First-principles data

## ordered Mg0.5Zn0.5O [P3m1, No. 156]
the study of doping limits (r2SCAN, against HSE06's band edges) results
n-type doping limit below the conduction-band bottom: -1.18 eV
p-type doping limit above the valence-band top: 0.32 eV
lower doping limit: -1.18 eV

## MoMgRb4N4 [I222, No. 23]
the study of doping limits (r2SCAN, against HSE06's band edges) results
n-type doping limit below the conduction-band bottom: 1.74 eV

## ordered Sr0.5Ca0.5O [P4/mmm, No. 123]
the study of doping limits (r2SCAN, against HSE06's band edges) results
n-type doping limit below the conduction-band bottom: 0.35 eV
p-type doping limit above the valence-band top: 0.15 eV

## NbAlCl8 [C2/c, No. 15]
the study of doping limits (r2SCAN+rVV10, against HSE06's band edges) results
n-type doping limit below the conduction-band bottom: -0.66 eV

## Sn4Na8O11 [P1, No. 1]
the study of doping limits (r2SCAN, against HSE06's band edges) results
n-type doping limit below the conduction-band bottom: 1.00 eV
p-type doping limit above the valence-band top: 0.91 eV

## tetradymite-type Bi2TeSe2
the study of doping limits (r2SCAN+rVV10, against HSE06's band edges) results
n-type doping limit below the conduction-band bottom: 0.12 eV
p-type doping limit above the valence-band top: 0.16 eV
higher doping limit: 0.16 eV

## B3AsP2 [Cmc21, No. 36]
the study of doping limits (r2SCAN, against HSE06's band edges) results
n-type doping limit below the conduction-band bottom: -0.21 eV
p-type doping limit above the valence-band top: -1.19 eV

## In3CdMgCu3Si4S16 [Pc, No. 7]
the study of doping limits (r2SCAN, against HSE06's band edges) results
n-type doping limit below the conduction-band bottom: 1.13 eV